Calculated properties

| crystal | space group | case | theory | remark | bulk modulus [GPa] | observed |
|---|---|---|---|---|---|---|
| SnNi2Co2Si | Pmc2_1, orthorhombic | superlattice period 1 + 1 | MACE-MPA-0 (machine-learned potential) | - | 166 | - |
| NiSiGe | P4/mmm | 2 + 2 superlattice | SevenNet-0 (machine-learned potential) | - | 124 | - |
| Ag2InGaO4 | P2/c | 2 + 2 superlattice | SevenNet-l3i5 (machine-learned potential) | - | 118 | - |
| AuAgSr4O4F2 | C2/m, monoclinic | - | SevenNet-l3i5 (machine-learned potential) | - | 56 | - |
| Ni3NbTa | P4mm, tetragonal | superlattice period 1 + 1 | MACE-MPA-0 (machine-learned potential) | - | 172 | - |
| V4Mo | I4/m, tetragonal | - | MACE-MPA-0 (machine-learned potential) | - | 202 | - |
| SiSe2 | Ibam, orthorhombic | - | r2SCAN+D3(BJ) | doubtful: it relaxed to a cell whose proportions differ from the given one's by over 8% | 15 | - |
| TiMg2GeO6 | C2/m, monoclinic | superlattice period 1 + 1 | SevenNet-0 (machine-learned potential) | - | 152 | - |
| Sn4Ca2Se3S3 | P2/c, monoclinic | superlattice period 2 + 2 | DFT (PBEsol) | - | 57 | - |
| Pd3Mo | I4/mmm, tetragonal | - | PET-OMat-S (machine-learned potential) | - | 207 | - |
| MnCoFe2 | P4/mmm | 1 + 1 superlattice | PET-OMat-S (machine-learned potential) | - | 196 | - |
| HfTiFe8Zn2 | P-4m2 | 1 + 1 superlattice | SevenNet-l3i5 (machine-learned potential) | - | 189 | - |
| CrMnV | Cmmm, orthorhombic | superlattice period 1 + 1 | PET-OMat-S (machine-learned potential) | - | 202 | - |
| Sn2Co2Cu2AuAg | Pmmm, orthorhombic | superlattice period 1 + 1 | DFT (PBEsol) | - | 155 | - |
| Fe2Sr2As2N | C2/m, monoclinic | - | DFT (r2SCAN) | - | 79 | - |
| ZrSe2 | R3m, rhombohedral | - | rVV10 | - | 38 | - |
| MgAs2 | I4_122, tetragonal | - | DFT-LDA | - | 44 | - |
| Ni2CoMn | P4/mmm, tetragonal | - | PET-OMat-S (machine-learned potential) | - | 156 | - |
| cubic ZrC | - | - | hybrid DFT (HSE06) | - | 238 | bulk modulus 206 GPa (298 K) |
| galena (PbS) | Fm-3m, cubic | - | optB86b-vdW | - | 60 | bulk modulus 62.8 GPa (rocksalt (B1)) |
| TiZrHf2N2 | P2/m, monoclinic | superlattice period 2 + 2 | SevenNet-l3i5 (machine-learned potential) | - | 186 | - |
| BiSeCl | P63mc | - | PET-OMat-S+D3(BJ) (machine-learned potential) | - | 26 | - |
| AlScFe6N | P4/mmm, tetragonal | superlattice period 2 + 2 | MACE-MPA-0 (machine-learned potential) | - | 157 | - |
| RhIrSrB2 | F222, orthorhombic | superlattice period 1 + 1 | SevenNet-l3i5 (machine-learned potential) | - | 145 | - |
| InCr2Y2 | Cmmm, orthorhombic | - | PET-OMat-S (machine-learned potential) | doubtful: it relaxed to a cell whose proportions differ from the given one's by over 8% | 65 | - |
| CoCr3NbTa | P2/c, monoclinic | superlattice period 2 + 2 | MACE-MPA-0 (machine-learned potential) | - | 198 | - |
| RuIrO4 | P2_1/c, monoclinic | superlattice period 1 + 1 | SevenNet-l3i5 (machine-learned potential) | - | 279 | - |
| GaAuZr | P6_3/mmc, hexagonal | - | DFT (r2SCAN) | - | 136 | - |
| Au3RhTiHf | P4mm, tetragonal | superlattice period 1 + 1 | PET-OMat-S (machine-learned potential) | - | 159 | - |
| ZnCo2Mn2Hf | Imm2, orthorhombic | superlattice period 1 + 1 | DFT (r2SCAN) | not the ground state; doubtful: it relaxed to a cell whose proportions differ from the given one's by over 8% | 120 | - |
| CuLiRu2Sc4 | P4/mmm, tetragonal | superlattice period 1 + 1 | PET-OMat-S (machine-learned potential) | - | 98 | - |
| Ru3AsP | P-3m1, trigonal | superlattice period 2 + 2 | PET-OMAD-S (machine-learned potential) | - | 212 | - |